(001) Ni₅Sb surface (space group I4/mmm), non-spin-polarized / r²SCAN+rVV10 (remark: perhaps lowered by a distortion) / surface energy σ: 1.87 J m-2
(102) Ba₅Sb₂O₂ surface (space group P4/mmm) / DFT-r2SCAN / surface energy σ: 0.49 J m-2
Ca3Ni2Ge3 (space group Cmcm) / DFT-PBEsol / bulk modulus B: 66 GPa
NbSn (space group P213), (110) surface / DFT-r2SCAN (remark: on (110), with the saddle 0.45 eV below the gas) / kinetic barrier to dissociative adsorption of NH₃ gas with the r2SCAN meta-GGA: 0.00 eV
OsHfSi (space group P6̄2m) / DFT-r2SCAN / calculated density: 14.08 g/cm3 / energy above the convex hull of competing phases: 18 meV per atom / crystal binding energy relative to isolated atoms: 7.27 eV atom⁻¹ / density of states at the Fermi energy: 0.40 per eV per atom
FeB₂O₄ (space group C2/c) / DFT-r2SCAN / calculated density: 4.24 g/cm3 / energy above the convex hull of competing phases: 33 meV per atom / crystal binding energy relative to isolated atoms: 6.23 eV atom⁻¹
(112̄0) SnZnMg surface (space group P6₃mc) / DFT-r2SCAN / work function Φ: 4.22 eV
Al₂₀Cr₂Y (space group Fd3̄m) / DFT-r2SCAN / bulk modulus B: 93 GPa
La24In7GaO48 (space group Cm) / r²SCANh / average volume per atom: 16.3 A^3/atom
(012) ZnZr₂As surface (space group P2₁/m) / DFT-r2SCAN / work function Φ: 3.96 eV
TbPt2Be2 (space group I4/mmm) / DFT-r2SCAN / average volume per atom: 15.6 A^3/atom
Sc₁₀Ge₃Te₃ (space group P6̄2m) / DFT-r2SCAN / average volume per atom: 21.3 A^3/atom
Y3ZrN4 (space group Cmmm) / DFT-r2SCAN / surface energy of the most stable facet and termination in the N-rich limit: 1.09 J m-2 / WF of the most easily formed facet in its most stable termination at the nitrogen-rich chemical potential limit: 1.57 eV
AlInTe₃ (space group Cc) / r²SCAN+rVV10 / enthalpy of formation: -0.47 eV atom⁻¹
Bi₂SmO₄Br (space group P4/mmm) / HSEsol (remark: 4f levels left out) / calculated bandgap: 2.04 eV
Fe3Pd4 (space group C2/m) / DFT-r2SCAN / magnetic moment: 1.51 μ_B/atom
(101) Al₃Pu₂Si₄ surface (space group Cmce) / DFT-r2SCAN / r2SCAN molecular adsorption energy of H₂: -0.15 eV
(112̄0) P₄O₉ surface (space group R3̄c) / r²SCAN+rVV10 / surface energy σ: 0.24 J m-2
In₂Er₅Sb₂ (space group Cmce) / r²SCAN+rVV10 / enthalpy of formation: -0.92 eV atom⁻¹
ordered Hf₃Sn₀.₁₂₅Si₀.₈₇₅O₈ (space group P4̄2m) / DFT-r2SCAN / calculated density: 9.16 g/cm3 / energy above the convex hull of competing phases: 65 meV per atom / crystal binding energy relative to isolated atoms: 7.40 eV atom⁻¹
Bi₂Sr₂Te₅ (space group P3̄m1) / r²SCAN+rVV10 / enthalpy of formation: -1.02 eV atom⁻¹
LaCr4Al8 (space group I4/mmm) / DFT-r2SCAN / enthalpy of formation: -0.29 eV atom⁻¹
(111) TiCo₂Ge surface (space group Fm3̄m) / DFT-r2SCAN / surface energy σ: 2.54 J m-2
(110) Al₂Mo₃C surface (space group P4₁32) / DFT-r2SCAN / work function Φ: 4.35 eV